First-principles data

compound	space group	theory	longitudinal wave speed cL in a polycrystal [km s⁻¹]	vt (polycrystal) [km s⁻¹]	elastic-constant Debye temperature TD [K]
Hf6W3Pd2Au	Cmmm	PBEsol	4.064	2.022	257.9
Ba2YAuO6	Fm-3m, cubic	PET-MAD-S 1.6+D3(BJ) (machine-learned potential)	5.653	3.210	434.0
Sr3BiO	Pm-3m, cubic	PET-OMAD-S (machine-learned potential)	3.319	1.876	207.2
FePt5	Cmmm, orthorhombic	PBEsol	4.488	2.202	301.5
PbSn2ZnSe3S	Cm, monoclinic	PBEsol	2.787	1.469	164.3
Nb2VMo	F-43m, cubic	PET-OMAD-S (machine-learned potential)	4.989	1.924	259.1
Cu7Sn	Fm-3m, cubic	MACE-MPA-0 (machine-learned potential)	4.489	2.169	306.8
SrLaFe	Cmcm	PBEsol	2.697	1.506	158.2
Mg4Zn2S4TeSe	Cm, monoclinic	PBEsol	4.992	2.417	282.6
Cu3Pt	Pm-3m	PET-OMAD-S (machine-learned potential)	4.510	2.144	310.9
W2IrPt	P4/mmm, tetragonal	PBEsol	5.321	3.001	403.9
MnRhCoSi	F-43m, cubic	MACE-MPA-0 (machine-learned potential)	6.034	2.903	419.9